First-principles data

Q: What does HSE06 hybrid DFT give for K2ScInO4 in P-6m2 (ε_biax = -1% in the (0001) plane)?
A: The a-axis lattice constant is 3.231 Å, the unit cell dimension c is 24.65 Å, the density is 4.501 g/cm3, the nearest-neighbor distance averaged over all atoms is 2.307 Å, the shortest K–neighbor distance in the first coordination shell is 2.693 Å and the first-shell K bond distance (max.) is 2.719 Å.

Task: estimate the GGA-PBEsol result for Nb2VNi in Ama2 (ε_[010] = +1.6%, uniaxial).
Answer: electronic density of states near the Fermi level (within about 0.2 eV) 1.353 states/eV per atom, strain energy 2.475 meV per atom and uniaxial tensile stress (negative in compression) 3.246 GPa

Q: What does r2SCAN meta-GGA give for Sr2Pd4As3Bi in P-4m2?
A: The heat of formation is -0.76 eV per atom.

Q: What does rSCAN give for MgIrNiIn in F-43m?
A: The heat of formation is -0.29 eV per atom.

Task: estimate the MS0 result for Sn6Ge5Si in P3m1.
Answer: electronic density of states near the Fermi level (within about 0.4 eV) 0.162 states/eV per atom

Q: What does r2SCAN meta-GGA give for Sn2GeSiP4 in I-4?
A: The density is 4.326 g/cm3, the nearest-neighbor distance averaged over all atoms is 2.404 Å, the a-axis lattice constant is 6.584 Å, the unit cell dimension c is 8.182 Å and the avg. NN distance at the Sn site (4 neighbors) is 2.833 Å.

Task: estimate the GGA-PBEsol result for FeCo4Zn in C2/m.
Answer: density 9.082 g/cm3, nearest-neighbor distance averaged over all atoms 2.418 Å, a-axis lattice constant 10.53 Å, lattice parameter b 2.514 Å, unit cell dimension c 5.083 Å and conventional unit-cell parameter β 104.1 °

Task: estimate the MGGAC result for HfZrMo4O16 in C2/m.
Answer: calculated band gap 3.39 eV

Task: estimate the r2SCAN meta-GGA result for BaCoO2H in P4/mmm (remark: doubtful).
Answer: heat of formation -1.54 eV per atom

Task: estimate the GGA-PBEsol result for strontium zinc oxide in R-3m.
Answer: average electron effective mass 0.51 m₀

Task: estimate the rev-vdW-DF2 result for Hf2VSe4Te2 in C2/m.
Answer: electronic density of states near the Fermi level (within about 0.2 eV) 0.698 states/eV per atom

Q: What does TASK give for Ti3Pt2NiSi3 in Imm2?
A: The calculated minimum direct band gap is 1.143 eV.

Task: estimate the r2SCAN meta-GGA result for Ag3Ni3Al in R3m (on the lattice of Ag3Cu3Al).
Answer: electronic density of states near the Fermi level (within about 0.2 eV) 0.665 states/eV per atom, spin polarization near EF -19.32 % and largest local magnetic moment (spin contribution) 0.594 μ_B

Q: What does r2SCAN meta-GGA give for Al8N2P4SbAs in Amm2 (ε_[001] = -2.25%, uniaxial)?
A: The electronic density of states near the Fermi level (within about 0.4 eV) is 0.039 states/eV per atom, the strain energy is 2.334 meV per atom and the uniaxial tensile stress (negative in compression) is -1.732 GPa.

Task: estimate the r2SCAN meta-GGA result for CoNi5 in P-62m.
Answer: heat of formation 0.02 eV per atom

Q: What does DFT-LDA give for Ta3Nb2WC6 in P3m1?
A: The electronic density of states near the Fermi level (within about 0.4 eV) is 0.376 states/eV per atom.